{"formula": "stepped Si(001)-2x1:H surface, SB steps, no rebonding at the edge", "case": "reaction BH3(g) + H* → BH2* + H2(g) (exchange with a surface group; the two bonds swap partners) at a surface Si atom at a step's edge, 4.73 nm² surface cell", "xc": "r2SCAN+rVV10", "zero-point vibrational energy (ZPVE) correction to the adsorption energy of the reactant before it reacts [eV]": 0.14, "ZPE correction to the reaction energy, separated reactants → separated products [eV]": -0.09}